Simulation summary

formula, symmetry, system, functional, remark, defect formation enthalpy ΔHf [eV]
Cu6PdPt, P4/mmm, "neutral vacancy on the platinum sublattice (VPt), 32-atom supercell, referenced to the pure elements", r2SCAN+SOC, doubtful: it includes the strain energy of another functional's geometry, 1.9
CaTiO3, R-3, "neutral O vacancy, 40-atom cell, from the pure elements", MACE-MPA-0 (machine-learned potential), -, 5.4
ZnRhHfSc, F-43m, "neutral vacancy on the rhodium sublattice (VRh), 32-atom supercell, referenced to the pure elements", PET-OMAD-S (machine-learned potential), -, 2.9
ScY3La3Se8, R-3m, "neutral antisite yttrium on the lanthanum sublattice (YLa), 30-atom supercell, referenced to the pure elements", AM05, doubtful: it includes the strain energy of another functional's geometry, 0.4
Ti2HfC2N, I4mm, "neutral hydrogen interstitial defect (H_i), 30-atom supercell, referenced to the pure elements", SevenNet-l3i5 (machine-learned potential), -, 1.0
Pd5TiSb, P4/mmm, "neutral vacancy on the titanium sublattice (VTi), 28-atom supercell, referenced to the pure elements", HSE06, doubtful: it includes the strain energy of another functional's geometry, 2.4
Ta4W3, I4/mmm, "neutral W vacancy (next to 4 Ta and 4 W), 35-atom cell, W-rich", HSE06, doubtful: it includes the strain energy of another functional's geometry, 4.1
Sn2Pt9Sc, P4/mmm, "neutral antisite scandium on the tin sublattice (ScSn), 24-atom supercell, referenced to the pure elements", r2SCAN, -, -2.9